DFT-PBE run on GaAl2As3 (100) (I-4m2, no. 119), film 6.0 angstroms in thickness (remark: doubtful: it includes the strain energy of another functional's geometry) finished: surface energy = 0.70 J m⁻²
RPBE run on MoOS (110) (F-43m, no. 216), film 9.8 angstroms in thickness (remark: doubtful: it includes the strain energy of another functional's geometry) finished: surface energy = -0.13 J m⁻²